Calculated properties

Crystal  Space group  Case  Theory  Result
PdMg₂Sr  Cmcm  neutral vacant Sr site, 32-atom supercell  DFT (PBEsol)  near-Fermi-level density of states (DOS, window half-width ≈ 0.4 eV) 0.526 states/eV per atom
Al₆CuNi₃Ru₂  P4mm  -  WC  near-Fermi-level density of states (DOS, window half-width ≈ 0.4 eV) 0.427 states/eV per atom
HfZrN2  P-6m2  C substituting for N, 25% C  HSE06 hybrid DFT  near-Fermi-level density of states (DOS, window half-width ≈ 0.4 eV) 0.203 states/eV per atom
ordered Ta₀.₅Nb₀.₅W₃  Cmmm  neutral C interstitial, 32-atom supercell  vdW-DF3-opt2  near-Fermi-level density of states (DOS, window half-width ≈ 0.4 eV) 0.436 states/eV per atom
In₅IrZr  P4/mmm  -  r2SCAN+SOC  near-Fermi-level density of states (DOS, window half-width ≈ 0.4 eV) 0.404 states/eV per atom
NiCoCaGe₂  I4̄m2  neutral Ge self-interstitial, 25-atom supercell  r2SCAN meta-GGA  near-Fermi-level density of states (DOS, window half-width ≈ 0.4 eV) 0.452 states/eV per atom; spin polarisation near the Fermi level 0.99 %; net spin magnetisation per cell 5.011 Bohr magnetons; largest atomic spin magnetic moment 1.104 Bohr magnetons
GaAu  Pnma  -  WC  near-Fermi-level density of states (DOS, window half-width ≈ 0.4 eV) 0.274 states/eV per atom
VW3Rh8  C2/m  -  r2SCAN meta-GGA  near-Fermi-level density of states (DOS, window half-width ≈ 0.4 eV) 0.801 states/eV per atom
IrMnHf₂  Fm3̄m  neutral vacant Hf site, 32-atom supercell  DFT (PBEsol)  near-Fermi-level density of states (DOS, window half-width ≈ 0.4 eV) 0.797 states/eV per atom
Sr2PdAg  P4/mmm  -  HISS  near-Fermi-level density of states (DOS, window half-width ≈ 0.4 eV) 0.420 states/eV per atom
InNiRhZr  F4̄3m  neutral vacant Zr site, 32-atom supercell  SCAN+rVV10  near-Fermi-level density of states (DOS, window half-width ≈ 0.4 eV) 0.732 states/eV per atom
NiPdScSi₃  C2/m  -  HSEsol  near-Fermi-level density of states (DOS, window half-width ≈ 0.4 eV) 0.297 states/eV per atom
NbSiC2  Pmn21  neutral Nb vacancy, 32-atom cell  OFR2  near-Fermi-level density of states (DOS, window half-width ≈ 0.4 eV) 0.280 states/eV per atom
Pd3Ni4Ge4  Imm2  Sb substituting for Ge (9-fold site), 1 in 12  DFT (PBEsol)  near-Fermi-level density of states (DOS, window half-width ≈ 0.4 eV) 0.444 states/eV per atom
Ti6PdBi  Pm-3  Pb substituting for Bi, 1 in 4  HSE06 hybrid DFT  near-Fermi-level density of states (DOS, window half-width ≈ 0.4 eV) 0.662 states/eV per atom
WNbSi₃C₅  P3m1  substitutional P on the C site (site 4 of 5), sublattice concentration 1/20  DFT (PBEsol)  near-Fermi-level density of states (DOS, window half-width ≈ 0.4 eV) 0.346 states/eV per atom